Calculated properties

diamond cubic Si, In_Si-Coᵢ, charge 0, spin 1, about C3v symmetry, nucleus: Si with 4 Si at 2.33 to 2.39 Å and 1 Co at 2.46 Å, 2.46 Å from the atom with the most spin, mean of 3 alike | DD-PBE0 on HSE06 geometries (remark: the isotropic part lacks core polarization) | isotropic ²⁹Si hyperfine coupling a -4.32 MHz | axial ²⁹Si hyperfine coupling b (A∥ = a + 2b) 1.03 MHz
beta-Si₃N₄, Se_N defect, charge -2, spin 1/2, on the N site with 3 Si at a mean 1.74 Å, about C1 symmetry, nucleus: Si with 3 N at 1.78 to 1.85 Å and 1 Si at 2.45 Å, 3.03 Å from the atom with the most spin | PBEsol on HSE06 geometries (remark: this charge is never the stable one; the isotropic part lacks core polarization) | isotropic ²⁹Si hyperfine coupling a -6.47 MHz | axial ²⁹Si hyperfine coupling b (A∥ = a + 2b) -8.02 MHz
4H-SiC (P63mc), Os on Si's site, 4H polytype, charge -1, spin 1/2, on the hexagonal site of Si, about Cs symmetry, nucleus: Si with 4 C at 1.87 to 1.90 Å, 3.09 Å from the atom with the most spin | HSE06 (remark: the isotropic part lacks core polarization) | isotropic ²⁹Si hyperfine coupling a -24.3 MHz | axial ²⁹Si hyperfine coupling b (A∥ = a + 2b) -1.43 MHz
HfZrO₄ (Pc, No. 7), Si_Hf-W_Hf, polar orthorhombic phase, Hf and Zr in alternate (001) planes, charge 0, spin 1, about C1 symmetry, nucleus: Si with 4 O at 1.65 to 1.70 Å, part of the defect, 4.15 Å from the atom with the most spin | HSE06 (remark: the isotropic part lacks core polarization) | isotropic ²⁹Si hyperfine coupling a -0.45 MHz | axial ²⁹Si hyperfine coupling b (A∥ = a + 2b) -0.26 MHz
zinc blende SiGe, B_Si-Fᵢ, an ordered alloy, charge -1, spin 1/2, about C3v symmetry, nucleus: Si with 4 Ge at 2.36 to 2.40 Å, 2.36 Å from the atom with the most spin, mean of 3 alike | PBEsol on HSE06 geometries (remark: this charge is never the stable one; probably depends on the cell's size; the isotropic part lacks core polarization) | isotropic ²⁹Si hyperfine coupling a -60.6 MHz | axial ²⁹Si hyperfine coupling b (A∥ = a + 2b) -1.90 MHz
α-quartz SiO₂, C_O-Liᵢ, charge 0, spin 1/2, about C1 symmetry, nucleus: Si with 3 O at 1.61 to 1.62 Å and 1 C at 1.83 Å, 1.83 Å from the atom with the most spin | r2SCAN on HSE06 geometries (remark: the isotropic part lacks core polarization) | isotropic ²⁹Si hyperfine coupling a 46.7 MHz | axial ²⁹Si hyperfine coupling b (A∥ = a + 2b) -1.26 MHz
sinoite (Si₂N₂O), Mn_Si defect, charge -2, spin 5/2, about C1 symmetry, nucleus: Si with 1 O at 1.64 Å and 3 N at 1.64 to 1.75 Å, 3.21 Å from the atom with the most spin | DD-PBE0 on HSE06 geometries (remark: the isotropic part lacks core polarization) | isotropic ²⁹Si hyperfine coupling a -3.16 MHz | axial ²⁹Si hyperfine coupling b (A∥ = a + 2b) -0.44 MHz
zircon-type ZrSiO₄, Al_Si-Y_Zr, charge -1, spin 1/2, about Cs symmetry, nucleus: Si with 4 O at 1.62 to 1.63 Å, 3.51 Å from the atom with the most spin, mean of 2 alike | PBEsol on HSE06 geometries (remark: the isotropic part lacks core polarization) | isotropic ²⁹Si hyperfine coupling a 1.95 MHz | axial ²⁹Si hyperfine coupling b (A∥ = a + 2b) -0.20 MHz
zircon-type HfSiO₄, N_O-Y_Hf, charge 0, spin 1, about Cs symmetry, nucleus: Si with 3 O at 1.58 to 1.60 Å and 1 N at 1.77 Å, 1.77 Å from the atom with the most spin | r2SCAN on HSE06 geometries (remark: the isotropic part lacks core polarization) | isotropic ²⁹Si hyperfine coupling a 27.6 MHz | axial ²⁹Si hyperfine coupling b (A∥ = a + 2b) -0.12 MHz
C (Fd-3m), Mg on C's site next to Si on C's site, charge +1, spin 1/2, about Cs symmetry, nucleus: Si with 3 C at 1.82 Å and 1 Mg at 2.23 Å, part of the defect, 2.38 Å from the atom with the most spin | DD-PBE0 on HSE06 geometries (remark: probably depends on the cell's size; the isotropic part lacks core polarization) | isotropic ²⁹Si hyperfine coupling a 38.8 MHz | axial ²⁹Si hyperfine coupling b (A∥ = a + 2b) 1.69 MHz
w-AlN, Si_Al-V_N, charge +1, spin 1/2, about Cs symmetry, nucleus: Si with 3 N at 1.79 to 1.80 Å, part of the defect and with the most spin | HSE06 (remark: the isotropic part lacks core polarization) | isotropic ²⁹Si hyperfine coupling a -684 MHz | axial ²⁹Si hyperfine coupling b (A∥ = a + 2b) -39.7 MHz